First-principles data

Hf4SeS (Amm2) | SevenNet-l3i5 (machine-learned potential) | cell volume per atom 20.3 Å3/atom
BaIr2Ru (#160) | MACE-MPA-0 (machine-learned potential) | bulk modulus B 80 GPa
Sr3SSe2 (P-3m1), +0.5% uniaxial strain along [1-100] | HISS | frequency of the lowest Γ-point optical mode (negative values denote imaginary frequencies) 79.54 1/cm
AlB2-type MgB2 (P6/mmm) | DFT (r2SCAN) | N(E) within ~0.2 eV of EF 0.217 states/eV per atom | mean magnitude of the group velocity on the Fermi surface 8.825 10⁵ m/s
LaSn2Ge2 (P-3m1) | optB88-vdW | N(E) within ~0.2 eV of EF 0.609 states/eV per atom
InZn2 (#166) | OFR2 | cell volume per atom 19.9 Å3/atom
La2PdCu (Fm-3m) | hybrid DFT (HSE06) (remark: doubtful) | mean magnitude of the group velocity on the Fermi surface 4.888 10⁵ m/s
InSn (#141) | DFT (PBEsol) | N(E) within ~0.2 eV of EF 0.484 states/eV per atom | mean magnitude of the group velocity on the Fermi surface 11.86 10⁵ m/s | direction-averaged Drude plasma frequency 9.514 eV | intraband plasma frequency ωp (E ∥ ab) 9.169 eV | Drude plasma frequency for light polarized along c 10.17 eV | bulk resistivity × MFP, directional mean 7.596 10⁻¹⁶ Ω m²